First-principles data

the reaction NHN* → NH* + N* on Rh(111) | rev-vdW-DF2 (remark: this method missed its lab check) | intrinsic activation energy of the surface step, from the adsorbed reactant: 0.98 eV
dissociation of adsorbed CH2CH into adsorbed CH2C and H on Cu(111) | RPBE//rev-vdW-DF2 | intrinsic activation energy of the surface step, from the adsorbed reactant: 1.01 eV
dissociation of adsorbed CH3C(C)CH into adsorbed CH3C(C)C and H on Ir(111) | optB88-vdW//rev-vdW-DF2 (remark: the same calculation in rev-vdW-DF2 missed its lab check) | intrinsic activation energy of the surface step, from the adsorbed reactant: 0.94 eV
the reaction CH3C(CH)CH* → CH3CCH* + CH* on Mo(321) | r2SCAN+rVV10//rev-vdW-DF2 (remark: the same calculation in rev-vdW-DF2 missed its lab check) | intrinsic activation energy of the surface step, from the adsorbed reactant: 0.76 eV